With r2SCAN+rVV10, we obtain for FrCmSe2 (R-3m) a V/N of 34.1 Å^3/atom.

With DFT-r2SCAN, we obtain for LaMg11In (C2/m) a V/N of 24.0 Å^3/atom.

With DFT-r2SCAN, we obtain for Mo2 O8 Pm1 Rb1 (P-3m1) a V/N of 20.6 Å^3/atom.

With DFT-r2SCAN, we obtain for Zr2NiN (Cmcm) a V/N of 14.4 Å^3/atom.